Simulation summary

Q: What does hybrid DFT (HSE06) give for Fe on Ga's site next to a vacancy of N in wurtzite GaN [P63mc] (in its lowest form at each charge) (remark: its two charges lie on unlike sites or axes; not checked against measurements)?
A: The (+1/0) charge transition level above the VBM at -1.5% hydrostatic volume change is 1.473 eV, the (+1/0) charge transition level above the VBM at +1.5% hydrostatic volume change is 1.516 eV, the (+1/0) charge transition level above the VBM at -2% biaxial strain in the (001) plane is 1.408 eV, the (+1/0) charge transition level above the VBM at +2% biaxial strain in the (001) plane is 1.433 eV, the (+1/0) charge transition level above the VBM at -1% strain under uniaxial stress along [100], most favorable defect orientation is 1.450 eV and the (+1/0) charge transition level above the VBM at +1% strain under uniaxial stress along [100], most favorable defect orientation is 1.473 eV.

Task: estimate the hybrid DFT (HSE06) result for B on C's site next to Sc on Si's site in 4H-SiC [P63mc] (in its lowest form at each charge) (remark: not checked against measurements).
Answer: (0/-1) charge transition level above the VBM at -1.5% hydrostatic volume change 1.393 eV, (0/-1) charge transition level above the VBM at +1.5% hydrostatic volume change 1.307 eV, (0/-1) charge transition level above the VBM at -2% biaxial strain in the (001) plane 1.423 eV, (0/-1) charge transition level above the VBM at +2% biaxial strain in the (001) plane 1.118 eV, (0/-1) charge transition level above the VBM at -1% strain under uniaxial stress along [100], most favorable defect orientation 1.331 eV and (0/-1) charge transition level above the VBM at +1% strain under uniaxial stress along [100], most favorable defect orientation 1.295 eV

Task: estimate the hybrid DFT (HSE06) result for a defect pair of zirconium substituting for silicon and an oxygen-site vacancy (ZrSi–VO) in α-quartz SiO2 [P3_221] (in its lowest form at each charge) (remark: the supercell may bias an open shell's anisotropy; not checked against measurements).
Answer: (0/-1) charge transition level above the VBM at -1.5% hydrostatic volume change 6.743 eV, (0/-1) charge transition level above the VBM at +1.5% hydrostatic volume change 6.731 eV, (0/-1) charge transition level above the VBM at -2% biaxial strain in the (001) plane 6.749 eV, (0/-1) charge transition level above the VBM at +2% biaxial strain in the (001) plane 6.675 eV, (0/-1) charge transition level above the VBM at -1% strain under uniaxial stress along [100], most favorable defect orientation 6.755 eV and (0/-1) charge transition level above the VBM at +1% strain under uniaxial stress along [100], most favorable defect orientation 6.729 eV

Task: estimate the hybrid DFT (HSE06) result for Ga on In's site next to Ga on In's site in bixbyite In2O3 [Ia-3] (in its lowest form at each charge) (remark: the pair may not be bound; the supercell may bias an open shell's anisotropy; not checked against measurements).
Answer: (+1/0) charge transition level above the VBM at -1.5% hydrostatic volume change 0.506 eV, (+1/0) charge transition level above the VBM at +1.5% hydrostatic volume change 0.591 eV, (+1/0) transition level above the valence band maximum under -2% biaxial (001) in-plane strain, for the lowest-energy orientation 0.526 eV, (+1/0) transition level above the valence band maximum under +2% biaxial (001) in-plane strain, for the lowest-energy orientation 0.607 eV, (+1/0) charge transition level above the VBM at -1% strain under uniaxial stress along [110], most favorable defect orientation 0.538 eV and (+1/0) charge transition level above the VBM at +1% strain under uniaxial stress along [110], most favorable defect orientation 0.541 eV